| crystal | symmetry | system | method | remark | result |
|---|---|---|---|---|---|
| ordered Cd$_{0.2}$Hg$_{0.2}$Zn$_{0.6}$S$_{0.6}$Te$_{0.4}$ | Cm | - | DFT-PBEsol | - | volume 25 A^3/atom |
| ordered Ba$_{0.8}$Ca$_{0.2}$Se | I4/mmm | at the lattice parameters of Ba$_4$CaTe$_5$ | DFT-PBEsol | without LO-TO splitting | highest-frequency Γ mode without LO–TO splitting 173 cm-1 |
| Sr4CaS5 | I4/mmm | - | evGW@r²SCAN | - | computed smallest direct gap 4.524 eV |
| Cd$_4$Zn$_2$Al intermetallic | I4/mmm | - | MACE-MPA-0 (machine-learned potential) | doubtful: it relaxed to a cell whose proportions differ from the given one's by over 8% | bulk modulus B 43 GPa |
| La2NiCu | Amm2 | - | MACE-MPA-0 (machine-learned potential) | - | lowest optical phonon frequency at Γ (imaginary shown as negative) 66.88 cm-1 |
| BaLuO$_6$Br | P312 | at the lattice parameters of BaLuO$_6$I | r²SCAN+D4 | - | low-frequency dielectric constant 13 |
| ZrAl$_2$ intermetallic | P6/mmm | - | HISS | - | DOS near E$_F$ (about ±0.2 eV) 0.300 states/eV per atom |
| PtCuZn intermetallic | I4mm | - | DFT-HSE06 | - | volume 14 A^3/atom |